Computed values

We ran ωB97X-D3(BJ) on the gas-phase ligand exchange IrCl3 + SiH2Cl2 → IrHCl2 + SiHCl3 and found that its transition-state entropy at 298 K and 1 bar (relative to the separated reactants, triplet path, step 2 of 2) is -186.8 J/(mol K) and its zero-point contribution to the transition-state enthalpy (relative to the separated reactants, triplet path, step 2 of 2) is 3.2 kJ/mol.

We ran HSE06-D3(BJ)//r²SCAN+rVV10 on the etch step (*Si)(*SiF)2SiF + Cl(g) → (*Si)(*SiF)SiClF + *SiF• (Cl• breaking the Si-Si chain bond) on Si(110):F (1 F per top Si) (1.25 nm² supercell) (remark: this method missed its lab check on barriers; a barrierless path may exist; a lower path may exist; any barrier to the etchant's arrival is left out; other bonds change too; semilocal DFT tends to lower or remove radicals' barriers; the saddle covers only a later part of the step; the saddle covers only part of the step; the saddle may be that of another motion) and found that its reverse barrier is 1.25 eV.

We ran rev-vdW-DF2 on the band of the Si-O stretch of OH bonded to Si (mixed with the bend of OH bonded to Si; motion of the slab's own bonds; the higher in wavenumber of 2 such; one mode per cell) at the reacting site before the step O-H* + SiMe2(NMe2)2 → O-SiMe(NMe2)2* + CH4 on a-SiO2 surface at a coverage of 4.1 OH/nm² (1.5 nm² supercell) (remark: not checked against measurements; one small patch, and a learned potential made the glass) and found that its infrared intensity (per cell, field normal to the surface) is 0.0 km/mol.

When an In atom (bonded to 6 O; 3.49 Å from the defect) at an O vacancy (charge 0; the missing O was bonded to 3 Ga; nearest metals Ga at 1.5 Å, Ga at 2.0 Å, Ga at 2.1 Å, In at 3.5 Å and Ga at 3.7 Å) in amorphous In-Ga-O with In:Ga = 1:5 is calculated with HSE06 on r²SCAN geometries (remark: such values missed their lab check, which had only other elements; a learned potential made the glass), the quadrupole coupling C_Q of ¹¹⁵In is 122 MHz.

We ran DD-RSH-CAM on a K_Al center in cubic ordered AlSb0.75As0.25 (space group No. 215) (chemically ordered alloy) (remark: spin-orbit coupling matters here, and is left out; a charge may not be stable) and found that its transition level above valence band (0/-1) is 0.47 eV and its transition level below conduction band (0/-1) is 1.00 eV.

When bare m-HfO2(-111) with adsorbed HI (adsorbed as the whole molecule, 0.76 per square nanometre) is calculated with ωB97M-V//r²SCAN+rVV10 (remark: not checked against measurements; at best metastable, as a reacted form is lower in r2SCAN+rVV10), the adsorption energy (negative if bound) is -0.58 eV.

We ran HSE06 hybrid DFT on a Ga dangling bond (backed by three N) with added F near the interface of Si3N4 on the polar faces of GaN (0.6 Å into the GaN from interface 1, the Ga face, (0001), of GaN against Si3N4) (remark: one site in one model; the site was built around H, so may be tight; a lower structure may be missing; not checked against measurements) and found that its binding energy (positive if bound) relative to a free F atom (charge 0 before and after) is 5.60 eV, its binding energy (positive if bound) relative to a free F atom (Fermi level at the VBM of GaN) is 3.04 eV, its binding energy (positive if bound) relative to a free F atom (Fermi level at mid-gap of GaN) is 4.65 eV and its binding energy (positive if bound) relative to a free F atom (Fermi level at the CBM of GaN) is 5.50 eV.

When an O atom (neighbours Ga at 1.88 Å (which has 6 O), In at 2.20 Å (5 O), In at 2.25 Å (6 O), In at 2.26 Å (6 O); 2.52 Å from the defect) at interstitial H (charge -1; as H on metal; nearest metals In at 1.8 Å, In at 1.9 Å, In at 3.0 Å, In at 3.1 Å and In at 3.1 Å) in amorphous In-Ga-O with In:Ga = 3:1 is calculated with LAK ΔSCF on r²SCAN geometries (remark: not checked against measurements; a learned potential made the glass; usually not the lowest form at this charge; without the cell's charged background, about 0.2 eV higher per unit of positive charge), the core-level O 1s binding-energy shift (relative to its element's mean in the defect-free film) is -0.46 eV.

When gaseous RuO2Br (name: bromodioxoruthenium) is calculated with B2GP-PLYP-D3(BJ)//ωB97X-D3(BJ) (remark: not checked against measurements; this method's vertical and adiabatic electronic energies are in an impossible order, so at least one is poor), the vertical ionization energy is 9.99 eV.

We ran PBEsol ΔSCF on r²SCAN+rVV10 geometries on an O atom (in C5HF6O2; bonded to C, and to Cu of the surface; one of 2 alike) of reacted hexafluoroacetylacetone (enol) (split into C5HF6O2 (on Cu) and H (on O)) on Cu2O(111) (clean surface) (surface coverage 0.81 nm⁻²) (remark: its lab check passed, but had no case like this; another termination may be more stable; the surface is metastable, as it has a lower form; includes a rearrangement of the slab; other products may be lower; less sure, as electrons probably drifted into a level that the hole pulls down) and found that its core-level O 1s binding energy (from the vacuum level of the adsorbate-free surface, calibrated to one measured line) is 537.38 eV and its core-level O 1s binding-energy shift (relative to the substrate's own line) is 1.37 eV.

We ran r2SCAN meta-GGA on a Ga atom (with a share of the trapped electrons; neighbours O at 1.84, 1.89 and 2.00 Å; nearest metal Ga at 2.47 Å; 1.57 Å from the defect) at an O vacancy (charge 0; the missing O was bonded to 2 Ga; nearest metals Ga at 1.6 Å, Ga at 1.7 Å, Ga at 2.6 Å, In at 3.3 Å and In at 3.5 Å) in amorphous In-Ga-O with In:Ga = 1:2 (remark: not checked against measurements; a learned potential made the glass; with the core hole its sign may differ) and found that its initial-state Ga 1s binding-energy shift (relative to its element's mean in the defect-free film) is 0.15 eV and its initial-state Ga 1s binding-energy shift (relative to the same atom without the defect) is 0.55 eV.

We ran RPBE//rev-vdW-DF2 on the dissociation of adsorbed RhCl(CO)2 into adsorbed Rh(CO)2 and Cl on CH3-precovered Rh(111) (6.0 CH3 per nm²) (1.01 nm² surface supercell) (remark: the layer rearranges into a higher form than its reference, and a lower one may exist; the search may have missed a lower arrangement of the layer; any barrier to entering the layer is left out) and found that its energy of the transition state relative to the gas-phase reactant is -0.65 eV.

When antipolar orthorhombic Pbca Hf0.5Zr0.5O2 with a strontium cation fraction of 6.25% and a compensating oxygen-vacancy concentration of 3.12% of O sites (on a (001) polar-phase template at +2% epitaxial strain, in its own energetically favored orientation, one Hf15Zr15Sr2O62 quasirandom configuration) is calculated with r2SCAN meta-GGA (remark: not checked against measurements), the energy relative to the polar Pca21 film is -32.2 meV per formula unit.

We ran RPBE//rev-vdW-DF2 on (CH3)3CNH2 adsorbed on Ru(0001) precovered with 2,3-dimethylbutadiene at 1.3 molecules per nm² (1.59 nm² cell, dmbd: 2,3-dimethylbutadiene) (remark: the same calculation in rev-vdW-DF2 missed its lab check on clean surfaces; the clean surface's cell may differ in width) and found that its change in adsorption energy from the clean surface (positive if weaker) is 0.18 eV.

When HCOO adsorbed on a (110) molybdenum surface already carrying 2.3 acetylacetonate groups per square nanometer (1.75 nm² cell, acac: acetylacetonate) is calculated with optB88-vdW//rev-vdW-DF2 (remark: the same calculation in rev-vdW-DF2 missed its lab check on clean surfaces; the layer has a lower arrangement that the search missed), the formation energy (against H2O(g), CH4(g) and H2(g)) is 0.30 eV.

We ran rev-vdW-DF2 on the reaction SiH3CH3* → SiH2CH3* + H* on Si-terminated tetragonal WSi2(112) precovered with 14.5 Si per nm² (1.24 nm² cell) (remark: not checked against measurements; the surface itself rearranges; the layer rearranges into a lower form than its reference; an adsorbed state may be short-lived; the search may have missed a lower arrangement of the layer) and found that its reaction energy (each species adsorbed separately) is -1.10 eV.

When a surface Ta atom (bonded to H and 10 Ta; level with the adsorbate-free surface's top heavy atom; one of 2 alike) beside reacted SiHMe3 (split into C3H9Si (on Ta) and H (on Ta)) on bare Ta(110) (coverage 0.81 per nm²) is calculated with r²SCAN+rVV10 (remark: other products may be lower), the bond length Ta-H is 1.98 Å, the shortest bond length Ta-Ta is 2.77 Å and the longest bond length Ta-Ta is 3.29 Å.

When an O atom (bonded to 1 Ga and 2 Zn; 3.24 Å from the defect) at an O vacancy with one H 3.1 Å away (charge -1; as H on metal; the missing O was bonded to 1 In, 2 Ga and 1 Zn; the metals nearest to the vacant site are Zn at 1.6 Å, In at 2.0 Å, Ga at 2.3 Å, In at 3.2 Å and Ga at 3.4 Å) in low-density a-InGaZnO4 model with ρ = 5.24 g·cm⁻³ is calculated with HSE06 on r²SCAN geometries (remark: such values missed their lab check; a learned potential made the glass; it may ionize in a larger cell; metals trap two of the electrons, and in HSE06 such forms are almost never as stable as charge +1), the quadrupole coupling C_Q of ¹⁷O is 4.02 MHz.

We ran HSE06 hybrid DFT on C_N-Be_Al in aluminium nitride (charge +1, spin 1/2, about Cs symmetry, nucleus: N with 4 Al at 1.85 to 1.91 Å, 3.16 Å from the atom with the most spin, mean of 2 alike) (remark: this charge is never the stable one) and found that its principal ¹⁴N hyperfine value (smallest in size) is 3.96 MHz, its principal ¹⁴N hyperfine value (middle in size) is 3.99 MHz, its principal ¹⁴N hyperfine value (largest in size) is 10.2 MHz and its core-polarization part of the isotropic ¹⁴N hyperfine coupling is -1.89 MHz.

When the surface step MoCl5* + H* → MoCl4* + HCl* on the Si-terminated Mo3Si(110) surface carrying 14.8 preadsorbed H per nm² (1.35 nm² surface supercell) is calculated with RPBE//rev-vdW-DF2 (remark: the layer rearranges into a higher form than its reference, and a lower one may exist; only an estimate, as no saddle converged), the activation barrier from the separately adsorbed reactants is 1.21 eV.

We ran HSE06 hybrid DFT on Ga_Al-Ga_Al in α-aluminum(III) oxide (charge +1, spin 1/2, about C1 symmetry, nucleus: Ga with 5 O at 1.84 to 2.04 Å, part of the defect, 2.39 Å from the atom with the most spin) (remark: the isotropic part lacks core polarization) and found that its principal ⁶⁹Ga hyperfine value (smallest in size) is -54.1 MHz, its principal ⁶⁹Ga hyperfine value (middle in size) is -58.8 MHz and its principal ⁶⁹Ga hyperfine value (largest in size) is -59.4 MHz.

When missing oxygen atom in amorphous In-Sb oxide with an In-to-Sb atomic ratio of 5:1 (site-averaged) is calculated with HISS (remark: a learned potential made the glass; leaves out levels buried in the valence band, so may be too shallow; some of its traps are shallow in r2SCAN, and may ionise in a larger cell), the filled Kohn-Sham defect level relative to the conduction band minimum (charge 0) is -1.49 eV.

When gaseous V(tBu)Cl2 (name: (tert-butyl)dichlorovanadium) is calculated with ωB97M-V//ωB97X-D3(BJ) (remark: not checked against measurements), the adiabatic ionization energy is 7.93 eV.

When Os on Cu's site at the 1/2⟨110⟩ 60° dislocation in Cu (space group Fm-3m) (Burgers vector 1/2⟨110⟩, line along ⟨110⟩, glide plane (111), one defect per 7.6 Å of line) is calculated with DFT (PBEsol) (remark: the same calculation in r2SCAN missed its lab check), the binding energy to the dislocation (positive if they attract) is 0.07 eV.

We ran DD-PBE0 on r²SCAN geometries on amorphous WO3 with one added Ir atom (net charge +2, Fermi energy at midgap, cell average over ground-state sites) (remark: not checked against measurements; a learned potential made the glass; the glass settled further in some cells; charge or spin leaves the guest in some cells) and found that its solution energy (against a free Ir atom) is -7.54 eV.

We ran RPBE on rescaled r²SCAN geometries on an unsupported 2.95-nm-thick nanosheet with (001) faces, made of tetragonal niobium monoarsenide (space group No. 109) (asymmetric slab of 20 atomic layers, ordered N adlayer (8.3 atoms/nm²) on the Nb-terminated top surface, 300 K, transport along the lower-conductivity in-plane <100> direction) (remark: not checked against measurements) and found that its ballistic conductance per width (Fermi level shifted by -0.2 eV) is 12.4 G₀/nm, its ballistic conductance per width (Fermi level shifted by -0.1 eV) is 10.8 G₀/nm, its ballistic conductance per width (Fermi level shifted by +0.1 eV) is 5.47 G₀/nm and its ballistic conductance per width (Fermi level shifted by +0.2 eV) is 4.93 G₀/nm.

When Ge on Zn's site in zinc-blende ZnSe (space group F-43m) (in its lowest form at each charge) is calculated with r2SCAN meta-GGA (remark: not checked against measurements), the relaxation volume (charge 0) is 15.7 Å³, the slope of the formation energy with tensile biaxial strain in the (001) plane (charge 0) is -53 meV/% and the slope of the formation energy with tensile strain under uniaxial stress along [110] (charge 0) is -27 meV/%.

When polar orthorhombic Hf0.25Zr0.75O2 (space group 29) with cation-site Ga at 6.25% and compensating O vacancies on 1.56% of the O sublattice (fully relaxed, single Zr23Hf7Ga2O63 SQS) is calculated with DFT-LDA (remark: not checked against measurements), the Hill bulk modulus is 216 GPa and the Hill shear modulus is 94 GPa.

We ran r2SCAN meta-GGA on an O atom (bonded to 1 Ga and 2 Zn at 1.83 to 1.94 Å) in amorphous Ga-Zn-O with Ga:Zn = 1:5 (quenched, defect-free, sample ID 5) (remark: such values missed their lab check; a learned potential made the glass) and found that its quadrupole coupling C_Q of ¹⁷O is 3.37 MHz and its field-gradient asymmetry η is 0.67.

We ran r²SCAN ΔSCF on r²SCAN+rVV10 geometries on an O atom (in C8H19O3Ti; bonded to C and Ti; one of 2 alike) of the adsorbed product of the step O-Ti(OtBu)3* + H2O → O-Ti(OH)(OtBu)2* + tBuOH (earlier: Ti(OtBu)4 binds at O-H and loses OtBu as tBuOH) on hydroxylated anatase TiO2 (001) facet with 4.7 singly coordinated OH groups per nm² (surface coverage 0.78 nm⁻²) (remark: its lab check passed, but had no case like this; the real surface's full reconstruction is left out; the product may have lower forms) and found that its core-level O 1s binding energy (from the vacuum level of the adsorbate-free surface, calibrated to one measured line) is 536.52 eV, its core-level O 1s binding-energy shift (relative to the substrate's own line) is 0.87 eV, its initial-state part of the O 1s shift (relative to the substrate's own line) is 0.04 eV and its final-state (screening) part of the O 1s shift (relative to the substrate's own line) is 0.83 eV.

We ran PBE0-D3(BJ)/SMD//B3LYP-D4 with no outer waters on the aqueous conversion of [Ba(C6H5O7)(H2O)5]⁻ (distorted dodecahedral, singlet, ligand bound by 1 alcohol OH and 2 carboxyl O, protonated at coordinated alcohol O) to [Ba(C6H5O7)(H2O)6]⁻ (capped square antiprismatic, singlet, ligand bound by 3 carboxyl O, protonated at alcohol O) (balanced by liquid water; ligand, in any protonation state: citrate) (remark: not checked against measurements) and found that its standard Gibbs energy change at 25 °C is 32.9 kJ/mol.

We ran rev-vdW-DF2 with HSE06 band edges on a Cd_Al center in cubic ordered In0.75Al0.25As (space group No. 215) (ordered alloy, chemical potentials referenced to the elemental phases) (remark: not checked against measurements) and found that its formation energy with Fermi level in mid gap is 1.36 eV and its most stable charge with Fermi level in mid gap is -1 e.